r2SCAN+rVV10 gives a Cl atom (bonded to Ta of the surface) of reacted SiH2Cl2 (split into ClH2Si (on O) and Cl (on Ta)) on non-crystalline Ta2O5 carrying 4.7 OH per nm² of surface (coverage 0.79 per nm²) (remark: one small patch, and a learned potential made the glass; the surface is metastable, as it has a lower form; other products may be lower) a r(Cl_ads–Ta_surf) of 2.42 Å and a height above the topmost non-hydrogen atom of the adsorbate-free surface of 0.0 Å. r2SCAN+rVV10 predicts that a Cl atom (in Cl4Ta; bonded to Ta, and to Ta of the surface; one of 2 alike) of the adsorbed product of the step TaCl5 → TaCl4* + Cl* on bare Ta(110) (coverage 0.81 per nm²) (remark: the product may have lower forms) has an interatomic distance between bonded Cl and Ta atoms of 2.44 Å, a r(Cl_ads–Ta_surf) of 2.55 Å and a height above the topmost non-hydrogen atom of the adsorbate-free surface of 2.7 Å.